Calculated properties

When a neutral rhodium vacancy (V_Rh) in BaRhCu2 in R3m, no. 160 (32-atom host supercell) is calculated with hybrid DFT (HSE06) (remark: doubtful: the average over energy may be far from the value at the Fermi level itself, and can even change the other way), the N(E) within ~0.4 eV of EF is 0.387 states/eV per atom.
When HfPtNiZn in I-4m2, no. 119 is calculated with HSE12, the N(E) within ~0.4 eV of EF is 0.261 states/eV per atom.
When a neutral In-on-Sc antisite (site 4 of 4) in YSc4InN6 in P3m1 (36-atom cell, from the pure elements) is calculated with PET-MAD-S 1.6+D3(BJ) (machine-learned potential), the energy of formation is 4.58 eV.
We ran r2SCAN+SOC on the (110) surface of Ag2GeTe3 in Cmc21 (6.6 Å film) (remark: doubtful: it includes the strain energy of another functional's geometry) and found that its surface energy per unit area is 0.22 J/m².
When the (100) surface of LaCoNiAs2 in I-4m2 (6.1 Å film) is calculated with hybrid DFT (HSE06) (remark: doubtful), the vacuum work function is 3.74 eV.
We ran DFT (r2SCAN) on vanadium incorporated on the tantalum sublattice (site 2 of 2) in SrTa4O11 in P6322, no. 182 (site fraction 1/8) and found that its energy of substitution is 2.80 eV.
When a neutral molybdenum-on-niobium antisite defect (Mo_Nb) (site 2 of 2) in TaNb2MoS8 in Pmm2, no. 25 (24-atom host supercell) is calculated with rVV10, the N(E) within ~0.4 eV of EF is 0.588 states/eV per atom.
We ran PBEsol+DMFT on NiAl2O4 in Fd-3m and found that its maximum long-time d-shell magnetic moment in the paramagnetic phase is 1.903 μB and its largest unscreened (instantaneous) d-shell local moment is 1.929 μB.